[BEEF-vdW on rev-vdW-DF2 geometries] unmodified copper (110), ordered monolayer of the thiol C6H6S (R-SH → RS* + ½ H2, R = phenyl), packing density 3.19 molecules/nm², 2 per supercell (remark: this kind of calculation missed its lab check; without the metal adatoms that real thiolates bind; such changes were mostly too negative; a thicker slab binds a little more weakly; a ring has leant over, and binds through its carbons): work function shift ΔΦ on coating = -0.42 eV
[PBEsol] bixbyite Y2O3(111) hydroxylated to 3.1 bridging OH groups per nm², band of the bend of OH bonded to three Y (the lower in wavenumber of 2 such; 2 modes per cell) at the reacting site before the step O-H* + MoO2Cl2 → O-MoO2Cl* + HCl, slab model with a cell area of 1.9 nm² (remark: not checked against measurements): IR band intensity per simulation cell (electric field along the surface normal) = 2.7 km/mol
[PBEsol on HSE06 geometries] monoclinic ZrO2, Cl_O–Mg_Zr center, charge -2, spin 1/2, on the O site with 3 Zr at a mean 2.09 Å, about C1 symmetry, nucleus: Zr with 7 O at 2.04 to 2.30 Å, 5.63 Å from the atom with the most spin (remark: not checked against measurements): quadrupolar coupling constant of ⁹¹Zr = -24.2 MHz
[HISS] rutile TiO2, Vac_Ti defect, μ_tot(q = -1) = 1 μB, μ_tot(q = -2) = 0 μB, q = -2 in a metastable atomic configuration (remark: one charge is never the lowest (negative U); depends on the cell's size; this method missed its lab check): (-/2-) CTL above the VBM = 2.25 eV, (-/2-) CTL below the CBM = 1.91 eV
[r2SCAN] Ru2Al3 (I4/mmm), Pt_Al defect, most favorable crystallographically distinct site (remark: not checked against measurements): defect formation energy of dissolved Pt, chemical potentials fixed by bulk Pt and bulk Al = 1.58 eV
[B2GP-PLYP-D3(BJ)//ωB97X-D3(BJ)] gas-phase ion-pair formation e⁻ + V(NtBu)Br3 → VBr3⁻ + NtBu⁺ (rearranged) + e⁻ (remark: not checked against measurements; the double hybrid and the other functionals disagree): 0 K thermochemical threshold energy = 8.34 eV
[HISS] Si-I, As_Si–Si_i center, μ_tot(q = +2) = 1 μB, μ_tot(q = +1) = 0 μB, q = +1 in a metastable atomic configuration (remark: one charge is never the lowest (negative U); it has rearranged away from the named sites; the pair isn't bound at some charges; such barriers missed their lab check, and real ones can be far lower): E_b (Marcus), electron capture, q = +2 = 0.29 eV, activation barrier for capture of a hole at charge +1, Marcus model = 0.08 eV
[PBEsol molecular dynamics] unsupported monolayer h-BN, one impact of a neutral 15 eV Ar atom, incident along the normal, aimed at a point 0.1 Å from the highest B atom, on a line that passes 0.10 Å from B at the top and 1.38 Å from N at the top, slab at 0 K (remark: not checked against measurements; one trajectory, not a mean): number of target bonds broken and not re-formed = 0.00